DFT results

We ran r2SCAN+rVV10 on Ag2MoO4 [Fddd] and found that its magnetic moment is 0.00 μB/atom.

We ran HSEsol on In7Au8TlSe16 [P-4] and found that its magnetic moment is 0.00 μB/atom.

When MgGaAl [Pnma] is calculated with DFT (r2SCAN), the magnetic moment is 0.00 μB/atom.

When W2Co2K4N7 [P-1] is calculated with DFT (r2SCAN), the magnetic moment is 0.07 μB/atom.